Computed values

Formula	Space group	Case	measured	Method	Result
Al4 In1 N1 Sb4	I-4, tetragonal	pressure: 1 GPa	-	HSE06	computed smallest valence-to-conduction band gap at the same k-point 1.418 eV; modulus of rigidity (Hill average) 37.28 GPa; E_Hill 96.00 GPa; second-order elastic constant C11 116.9 GPa; second-order elastic constant C12 49.77 GPa; second-order elastic constant C13 59.47 GPa
Ag3 Cu1 Hg2 S8 Si2	P1, triclinic	pressure: 0.5 GPa	-	r²SCAN	computed smallest valence-to-conduction band gap at the same k-point 0.776 eV
zincblende Si0.5Sn0.5	-	+1.5% biaxial strain parallel to (111), zero out-of-plane strain	-	GW (G0W0@r2SCAN)	computed smallest valence-to-conduction band gap at the same k-point 1.035 eV
6H-ZnS	P63mc	+1.5% uniaxial strain along [11-20]	unstrained ZnS (6H, P63mc): band gap = 3.84 eV; unstrained ZnS (phase not stated): hole mass = 0.57 m_e (weighted average)	HSE06	computed smallest valence-to-conduction band gap at the same k-point 3.280 eV; orientationally averaged effective hole mass (harmonic average) 0.439 m_e; ΔE vs. the undeformed cell 1.024 meV atom⁻¹; longitudinal stress in uniaxial tension (+) or compression (−) 1.298 GPa